Calculated properties

formula & symmetry & method & result \\
\hline
WPd6Al & P4/mmm & r2SCAN meta-GGA & single-crystal elastic constant C11 291 GPa; single-crystal elastic constant C12 167 GPa; single-crystal elastic constant C13 165 GPa; single-crystal elastic constant C33 287 GPa; single-crystal elastic constant C44 106 GPa; single-crystal elastic constant C66 115 GPa \\
IrRu$_{4}$La$_{2}$B$_{4}$ & Fmmm, no. 69 & r2SCAN meta-GGA & ε″ (interband, 3 eV) 14; ε″ (interband, 5 eV) 10 \\
InAu$_{5}$Ba & I$\bar{4}$m2, no. 119 & r2SCAN meta-GGA & shear modulus of elasticity 17.9 GPa; elastic modulus 50.5 GPa; Poisson coefficient 0.41; crystallographic density D$_{x}$ 13.6 g cm⁻³; bulk modulus 89.0 GPa; universal anisotropy factor A$_{U}$ 1.3 \\
LaY2Al3 & P4/mmm & r2SCAN meta-GGA & CIE 1976 lightness 83; a* (CIELAB colour) -1; CIE b* 2; CIELAB chroma C* 2 \\
ZrRuAs & Pnma & r2SCAN meta-GGA & avg. Bader charge (Zr) 1.58 e; avg. Bader charge (Ru) -0.68 e; avg. Bader charge (As) -0.90 e \\
Na$_{2}$GePoO$_{6}$ & P$\bar{3}$1c, no. 163 & r2SCAN shifted to the HSE06 gap & refractive index n (λ → ∞) 1.94; high-frequency dielectric constant 3.76; n at 589 nm 2.02; zero-frequency electronic birefringence Δn(0) 0.167; birefringence at a wavelength of 589 nm 0.211; Abbe number 13 \\
Ag6VF12 & R-3 & r2SCAN meta-GGA & m* of holes parallel to the (001) plane 13 m0; hole effective mass along [001] 44 m0 \\
Al2Si2O5(OH)4 & P1 & HSE06 hybrid DFT & theoretical band gap E$_{g}$ 7.1 eV \\